Simulation summary

At the HISS level, an O vacancy near the interface of HfO2/SiO2 on Si0.5Ge0.5(001) strained to Si (0.1 Å into the amorphous SiO2 from interface 1, the upper (001) face of Si0.5Ge0.5 against SiO2, at a site bonded to 2 Si) (remark: one site in one model; one charge is only metastable; the same calculation in HSE06 missed its lab check) shows a Fermi level position above the Si0.5Ge0.5 VBM where the stable charge state changes between 0 and -1 of 3.06 eV.